Computed values

With binary-encounter-Bethe (BEB) theory on G0W0 levels//ωB97X-D3(BJ), we obtain for gaseous PS (name: phosphorus monosulfide) (remark: not checked against measurements) a total electron-impact ionization cross section at 70 eV of 7.58 Å², a total electron-impact ionization cross section at 100 eV of 6.97 Å², a total electron-impact ionization cross section at 200 eV of 5.08 Å², a total electron-impact ionization cross section at 500 eV of 2.79 Å² and a total electron-impact ionization cross section at 1000 eV of 1.65 Å².
With rev-vdW-DF2 with spin-orbit coupling, we obtain for a bilayer of GaSe-type Ga2SSe (S-Ga-Ga-Se from the bottom) on ZrS2 in AbC AbbA stacking (sites lettered from the bottom, anions in capitals, strained to a common lattice) (remark: not checked against measurements) a valence-band maximum (VBM) energy referenced to the upper vacuum level, at a fraction 0.14 of the path from Γ to K of -5.936 eV, a layer-resolved VBM weight (layer 1, numbered bottom to top) of 15 %, a layer-resolved VBM weight (layer 2, numbered bottom to top) of 85 %, a conduction band minimum at M relative to the top vacuum level of -5.197 eV, a fraction of the CBM probability density in layer 1 from the bottom of 98 % and a fraction of the CBM probability density in layer 2 from the bottom of 2 %.
With HSE06 ΔSCF on r²SCAN+rVV10 geometries, we obtain for an O atom (bonded to C and Hf; one of 4 alike) of intact adsorbed Hf(OEt)4 on amorphous SiO2 with a surface Si-CH3 density of 4.1 nm⁻² (at a coverage of 0.34/nm²) (remark: its lab check passed, but had no case like this; one small patch, and a learned potential made the glass) an O 1s binding energy (referenced to the vacuum level of the adsorbate-free surface, calibrated to one measured line) of 535.69 eV and a ΔBE(O 1s) vs. the substrate peak of -1.59 eV.
Calculations on atomic H adsorbed on Ru(10-15) precovered with 11.8 H per nm² (1.69 nm² cell) with optB88-vdW//rev-vdW-DF2 (remark: the same calculation in rev-vdW-DF2 missed its lab check on clean surfaces; the clean surface's cell may differ in width) yield a change in adsorbate binding energy from the clean surface (positive = weakened, negative = strengthened) of 0.40 eV.
Calculations on polar orthorhombic (Pca21) HfO2 with La on 6.25% of the cation sites and Ta on 6.25% of the cation sites ((001) film at -2% biaxial strain, one quasi-random Hf28La2Ta2O64 cell, lowest unconstrained path found for polarization reversal in 32 formula units) with GGA-PBEsol (remark: not checked against measurements) yield a ΔE_sw (switching barrier) of 32.4 meV per formula unit.
Calculations on the reactant complex of the gas-phase oxidative addition Rh(EtCp) + HI → RhH(EtCp)I (spin multiplicity 3) with r²SCAN-D4//ωB97X-D3(BJ) (remark: not checked against measurements) yield an enthalpy minus the summed enthalpies of the isolated reactants, all at 298 K of -98.6 kJ/mol.
With PBE0-D3(BJ) on r²SCAN+rVV10 geometries, we obtain for one Kr atom in amorphous Sc2O3 (at one cell's bottleneck, in a ring of 4 Sc and 4 O atoms, centred 1.62 Å from the nearest atom of the undisturbed glass, closest contact Kr to O 2.41 Å) (remark: not checked against measurements; a learned potential made the glass; bonds of the glass change; a lower path may be missing) a bottleneck energy of the easiest permeation path through the glass, relative to the permeant in vacuum of 5.93 eV and a migration energy E_m (deepest site to the peak of the lowest-barrier path across the glass) of 2.97 eV.
Calculations on the gas-phase abstraction Cu(Me-amd) + O → Cu(CH3NC(CH3)NCH2) + OH (Me-amd: N,N'-dimethylacetamidinate) with transition-state theory with Eckart tunneling on r²SCAN-D4//ωB97X-D3(BJ) (remark: not checked against measurements; in ωB97M-V at 300 °C it's limited by collisions, so only an upper bound; overstated, as the saddle lies below the reactants; the pair may be trapped as a complex) yield a base-10 logarithm of the limiting high-pressure rate constant k_∞ in cm³ molecule⁻¹ s⁻¹ at 100 °C of -9.2, a base-10 logarithm of the limiting high-pressure rate constant k_∞ in cm³ molecule⁻¹ s⁻¹ at 200 °C of -9.2, a base-10 logarithm of the limiting high-pressure rate constant k_∞ in cm³ molecule⁻¹ s⁻¹ at 300 °C of -9.1 and a base-10 logarithm of the limiting high-pressure rate constant k_∞ in cm³ molecule⁻¹ s⁻¹ at 400 °C of -9.1.
With LAK on r²SCAN geometries, we obtain for an In atom (neighbours O at 2.09, 2.11, 2.11, 2.15 and 2.31 Å; nearest metal Ga at 3.09 Å; 4.06 Å from the defect) at an O vacancy holding one H (charge 0; as H on metal; the missing O was bonded to 2 In and 2 Ga; nearest metals Ga at 1.7 Å, Ga at 2.3 Å, In at 2.4 Å, In at 2.6 Å and Ga at 3.6 Å) in amorphous oxide of In and Ga in the atomic ratio 1:2 (remark: a learned potential made the glass; it may ionize in a larger cell; this form is never the stable one in HSE06) a l = 0 component of the spin population in the atom's PAW augmentation sphere of 0.003 electrons, a p-projected spin density integrated over the atomic PAW sphere of 0.002 electrons and a d-projected spin population within the atomic PAW sphere of 0.001 electrons.
Calculations on acid hydrolysis of the Si–O bond in Si(OH)3-OTi(OH)3 (titanium silicate cluster model) with H3O⁺ in aqueous solution (associative alternative to the lowest reaction path identified, at 1 M etchant with 3 more explicit waters) with ωB97M-V/C-PCM//B3LYP-D4 (remark: this method missed its lab check; the metal has fewer neighbors than in many solids, so may react far more easily than its film; the metal may hold too few waters; forms with a further bridge, which can be much lower, were left out) yield a ΔG‡ at 25 °C (maximum rise in G from the reactants or any prior minimum) of 59.4 kJ/mol.
With ωB97X-D3(BJ), we obtain for the transition state of the gas-phase oxidative addition Rh(C2H4)2(acac) + GeH4 → RhH(C2H4)2(GeH3)(acac) (singlet path; acac: acetylacetonate) an absolute value of the imaginary frequency of 105 1/cm and a sum of Hirshfeld charges on the atoms of the first reactant of 0.04 e.
With GGA-PBEsol, we obtain for the band of the bend of OH bonded to two Zr (the 2nd highest in wavenumber of 4 such; one mode per cell) at the reacting site after the step O-H* + MoO2Cl2 → O-MoO2Cl* + HCl on hydroxylated monoclinic ZrO2(001), with 7.5 bridging OH per nm² (1.1 nm² cell) (remark: not checked against measurements; the product may have lower forms) an IR intensity per cell from the dynamic dipole normal to the surface of 0.5 km/mol.
Calculations on a C atom (bonded to 3 H and Ga; one of 3 alike) of intact adsorbed GaMe3 on OH/NH-terminated β-Si3N4(0001) with 6.0 OH nm⁻² and 6.0 NH nm⁻² (at a coverage of 0.67/nm²) with PBEsol ΔSCF on r²SCAN+rVV10 geometries (remark: its lab check passed, but had no case like this; the surface is metastable, as it has a lower form) yield a C 1s binding energy (referenced to the vacuum level of the adsorbate-free surface, calibrated to one measured line) of 288.86 eV.
Calculations on V_In close to the interface of Al2O3 and In-terminated InP(001) (3.5 Å deep in InP, measured from interface 1 (upper cation-terminated (001) face of InP against Al2O3), 4 P neighbours) with HSE (remark: one site in one model) yield a total spin magnetisation in charge state -1 of 0.00 μB and a minimum P–P distance across the vacancy (q = -1) of 2.23 Å.
With r²SCAN+rVV10, we obtain for a gain peak (mostly the antisymmetric deformation of CH3 bonded to C; the higher in wavenumber of 2 such) in the infrared difference spectrum (after less before, reacting groups only, field normal to the surface, 20 cm-1 line width) of the step Ru(dmbd)(CO)3 → Ru(dmbd)(CO)2* + CO* (dmbd = 2,3-dimethylbutadiene) on bare Al(111) (1.1 nm² cell) (remark: not checked against measurements; the product may have lower forms) a gain in integrated IR intensity per cell, taken as that of one line of matching height of 4.3 km/mol.
With r²SCAN, we obtain for substitutional Cu on the Sc sublattice at the Al3Sc(111)/N-terminated wurtzite AlN(000-1) coincidence interface (one solute atom per 1.16 nm², with AlN strained 3.2% and 3.2% to fit a 4:13 surface-cell match at 13.9° rotation) (remark: this method missed its lab check; an idealized interface, with no sites tried inside the AlN; the conductor would break within itself first; the fracture surfaces are metastable; includes a transfer of charge that parted faces wouldn't have) a solute-induced change in the work of separation per solute atom in the Rice-Wang model, solute on the AlN side after fracture (negative = embrittling) of 0.39 eV and an areal change in work of separation caused by the solute (negative if embrittling), solute on the AlN fracture surface of 0.05 J m⁻².